DFT results

compound, symmetry, system, method, result
Re5Al, Cmmm, -, AM05, ΔE_f 0.09 eV per atom
Pb6S5Se, "C2/m, monoclinic", uniaxial strain ∥ [100]: -1.6%, r²SCAN, strain energy per atom 1.394 meV/atom; applied uniaxial stress (σ > 0 for tension) -0.995 GPa